formula & symmetry & system & lab value & method & remark & result \\
\hline
LaYMn4Si4 & P4/mmm, no. 123 & - & - & r2SCAN & - & cell length a 3.934 Å; c-axis length 10.73 Å \\
tantalum disilicide (TaSi2) & P3_112, no. 151 & Ir_Si center, 1 in 18 & - & r2SCAN & - & cell length a 4.782 Å; c-axis length 6.615 Å; average distance from the dopant site to its 14 nearest neighbors 2.841 Å; relative change in volume per atom 1.089 % \\
AgCo3CuAl3 & P4mm, no. 99 & - & - & r2SCAN & - & cell length a 3.037 Å; c-axis length 11.34 Å; density 6.813 g/cm3; ⟨dNN⟩ 2.519 Å; mean nearest-neighbour (NN) distance of copper for a coordination number of 10 2.510 Å \\
NiCuSn2 & P-3m1, no. 164 & - & - & r2SCAN & - & cell length a 4.019 Å; c-axis length 5.061 Å \\
YHf2N3 & Immm & - & - & r2SCAN & - & cell length a 3.260 Å; lattice constant b 4.650 Å; c-axis length 9.837 Å \\
CuBSSe & I2_12_12_1, no. 24 & - & - & r2SCAN & - & cell length a 5.033 Å; lattice constant b 5.238 Å; c-axis length 9.351 Å \\
silver indium ditelluride (AgInTe2) & I-42d, no. 122 & - & a = 6.46 Å & r2SCAN & doubtful: the k-mesh, or the interpolation on it, may be too coarse & cell length a 6.554 Å; c-axis length 12.72 Å \\
α2-trititanium aluminide & - & Sb_Ti center, 1 in 18 & - & r2SCAN & - & cell length a 5.801 Å; c-axis length 4.641 Å; average distance from the dopant site to its 12 nearest neighbors 2.913 Å; relative change in volume per atom 1.088 % \\